Calculated properties

r²SCAN+rVV10 with HSE06 band edges gives CaSe(100) on SrS(100) an Ev(CaSe) - Ev(SrS) of 0.807 eV and an Ec(CaSe) - Ec(SrS) of 0.237 eV. r²SCAN+rVV10 gives Pnma ZrGe(010) on Fm-3m PbSe(100) (remark: this method failed a lab check: work of separation) a work of separation of 1.17 J/m2. HSE06 with r²SCAN's spin-orbit shift predicts that a bilayer with ZrS2 on top of MoSeTe (remark: unreliable, as it has next to no gap) has a calculated Eg(MoSeTe) of 1.59 eV and a calculated Eg(ZrS2) of 1.98 eV. r²SCAN+rVV10 gives NbSi2(10-10) deposited on NaInSe2(10-14) (remark: this method failed a lab check: work of separation) a work of separation of 1.34 J/m2. r²SCAN+rVV10 predicts that Nb(110) deposited on TeO2(101), fit 2 has a shortest nearest-neighbor distance across the interface of 1.94 Å and an interfacial dipole energy of 0.220 eV. r²SCAN+rVV10 with HSE06 band edges predicts that AgInTe2(110) on B4C(010) has an Ev(AgInTe2) - Ev(B4C) of 1.22 eV and an Ec(AgInTe2) - Ec(B4C) of -1.76 eV. r²SCAN+rVV10 gives Pd(100) deposited on CaS(100) (remark: this method failed a lab check: work of separation) a work of separation of 1.54 J/m2. r²SCAN+rVV10 predicts that Pnma GdGaO3(001) on P21/c LaTaO4(001) has a work of separation of 1.79 J/m2, a shortest nearest-neighbor distance across the interface of 2.09 Å and an interfacial dipole energy of 0.00498 eV. r²SCAN+rVV10 with HSE06 band edges gives the TbZn(100)/Ba2HfS4(001) interface (remark: this method failed a lab check: a barrier's change between two metals on one substrate; 4f levels left out) an n-type Schottky barrier height of -1.18 eV and a p-type Schottky barrier height of 2.80 eV. r²SCAN+rVV10 with HSE06 band edges predicts that ZnAl2Te4(100) on InP(100) has an Ev(ZnAl2Te4) - Ev(InP) of -0.237 eV and an Ec(ZnAl2Te4) - Ec(InP) of 0.577 eV. r²SCAN+rVV10 with HSE06 band edges gives P63/m Ti3Se4(10-10) on Pmc21 ScAlN2(110) [wurtzite (10-10)] (remark: this method failed a lab check: a barrier's change between two metals on one substrate) an n-type Schottky barrier height of 1.38 eV and a p-type Schottky barrier height of 2.83 eV. r²SCAN+rVV10 gives Pt(100) deposited on CuAl(10-1), fit 4 a work of separation of 5.13 J/m2, a shortest nearest-neighbor distance across the interface of 2.45 Å and a work function of Pt minus that of CuAl of 1.39 eV. r²SCAN+rVV10 gives BeO(0001)A deposited on rhombohedral Al2O3(01-12) a work of separation of 1.83 J/m2, a shortest nearest-neighbor distance across the interface of 1.68 Å and an interfacial dipole energy of -1.12 eV. r²SCAN+rVV10 predicts that RbTbS2(10-14) deposited on ZrSe2(0001) has a work of separation of 0.307 J/m2, a shortest nearest-neighbor distance across the interface of 3.21 Å and an interfacial dipole energy of -0.581 eV. r²SCAN+rVV10 with HSE06 band edges gives single-layer MoSSe (Se side down)/Pd(111) (remark: this method failed a lab check: a barrier's change between two contacts, against spectra) an n-type Schottky barrier height of 1.14 eV and a p-type Schottky barrier height of 0.806 eV. r²SCAN+rVV10 with HSE06 band edges gives hexagonal GaN(10-10) on ZnO(10-10) an Ev(GaN) - Ev(ZnO) of 0.719 eV and an Ec(GaN) - Ec(ZnO) of 1.40 eV. Experimentally, the interface of GaN with ZnO has a valence band offset of 0.8 eV (GaN's edge is the higher) and a conduction band offset of 0.8 eV (GaN's edge is the higher, film, ZnO grown by plasma-enhanced MBE, XPS/UPS). r²SCAN+rVV10 predicts that Ta2C(10-10) deposited on HfO2(010) [Pbca] (remark: this method failed a lab check: work of separation) has a work of separation of 3.12 J/m2. r²SCAN+rVV10 with HSE06 band edges gives ZrS2(0001) on SiC(110) [F-43m], fit 3 an Ev(ZrS2) - Ev(SiC) of 0.703 eV and an Ec(ZrS2) - Ec(SiC) of 0.150 eV. r²SCAN+rVV10 predicts that Pnma Ru2Si(010) on Fm-3m PtIn2(110) has a work of separation of 2.71 J/m2, a shortest nearest-neighbor distance across the interface of 2.45 Å and a work function of Ru2Si minus that of PtIn2 of 0.438 eV. r2SCAN predicts that a Be3Hf gate on a-Al2O3 (remark: a learned potential made the glass; this method failed a lab check: effective work function on HfO₂) has an effective work function of 3.74 eV. r²SCAN+rVV10 with HSE06 band edges gives P63mc ZnO(10-10) on Pna21 MgSiN2(100) an Ev(ZnO) - Ev(MgSiN2) of -0.687 eV and an Ec(ZnO) - Ec(MgSiN2) of -3.75 eV. r2SCAN predicts that the (100) surface of Ba2Ir3O9 in I23, no. 197 has an E_surf of 1.04 J/m2. r²SCAN+rVV10 gives WSi2(001) deposited on CuAlS2(101) a shortest nearest-neighbor distance across the interface of 2.20 Å and an interfacial dipole energy of -0.169 eV. r²SCAN+rVV10 with HSE06 band edges predicts that the Ca-terminated CaSnO3(010)/Ag(111) interface has an n-type Schottky barrier height of 1.06 eV. r²SCAN+rVV10 predicts that MoSi2(101) deposited on Ti3Al(10-10) has a work of separation of 4.02 J/m2, a shortest nearest-neighbor distance across the interface of 2.41 Å and a work function of MoSi2 minus that of Ti3Al of 1.55 eV. r²SCAN+rVV10 gives F-43m BP(111)B on R-3m B6As(0001), fit 2 a work of separation of 4.16 J/m2 and a shortest nearest-neighbor distance across the interface of 1.93 Å. r²SCAN+rVV10 gives Pm-3m YbIn(110) on P63/mmc BN(0001) a shortest nearest-neighbor distance across the interface of 3.49 Å and an interfacial dipole energy of 0.908 eV. r²SCAN+rVV10 gives a bilayer with MoSe2 on top of In2Se3-tet an Eb of 14.5 meV/Å^2, an interlayer spacing of 3.51 Å and an interface dipole potential step of 0.0186 eV. r²SCAN+rVV10 gives Co2MnGe(110) deposited on Co2MnSi(110) a work of separation of 5.14 J/m2, a shortest nearest-neighbor distance across the interface of 2.40 Å and a work function of Co2MnGe minus that of Co2MnSi of -0.0937 eV. r2SCAN gives a CoW gate on a-ZrO2 (remark: a learned potential made the glass) a work function of the separated electrode of 4.43 eV and an unrelaxed W_sep of 3.03 J/m2. r²SCAN+rVV10 gives WSe2(0001) deposited on hexagonal CdS(0001)A a work of separation of 0.365 J/m2, a shortest nearest-neighbor distance across the interface of 3.21 Å and an interfacial dipole energy of -0.383 eV. r²SCAN+rVV10 gives PrAlO3(10-14) deposited on Si(110) a work of separation of 1.92 J/m2, a shortest nearest-neighbor distance across the interface of 1.75 Å and an interfacial dipole energy of -1.69 eV.